{"formula": "AlAgSiS4", "sg": "Pc, monoclinic", "xc": "r2SCAN", "density [g/cm³]": 3.23, "energy above competing phases [meV/atom]": 17, "cohesive energy [eV/atom]": 4.10}